Simulation summary

| Crystal | Symmetry | Theory | Remark | Result |
|---|---|---|---|---|
| MgIBr | P3m1, trigonal | r²SCAN+rVV10 | - | mass per unit volume 4.21 g cm⁻³; energy above the convex hull of competing phases 25 meV atom⁻¹; cohesive energy 3.03 eV/atom |
| NH₄BiI₄ | C2, monoclinic | HSE06+D3 | - | calculated band gap 2.25 eV |
| Ga₃Pa | I4/mmm, tetragonal | DFT-r2SCAN | - | magnetic moment per atom 0.00 Bohr magnetons per atom |
| Pb2GeF8 | C2/m | DFT-r2SCAN | without LO-TO splitting | highest phonon wavenumber at q = 0 (without LO–TO splitting) 637 cm⁻¹ |
| Be₂B₃P₇O₂₄ | P2/c, monoclinic | r²SCAN, of the electrons alone, at long wavelengths | - | linear birefringence 0.013; refractive index n 1.622 |
| HfGeO4 | I41/a | DFT-r2SCAN | - | static ε_r 16.2 |
| ScNaSe₂ | R-3m, rhombohedral | r²SCAN+rVV10 | - | wavenumber of the softest optical phonon 133 cm⁻¹; max. Gamma-point phonon frequency (incl. LO/TO splitting) 307 cm⁻¹ |
| Ga₂AsSeCl | Pmn2₁, orthorhombic | rev-vdW-DF2 | - | mass per unit volume 4.31 g cm⁻³; energy above the convex hull of competing phases 9 meV atom⁻¹ |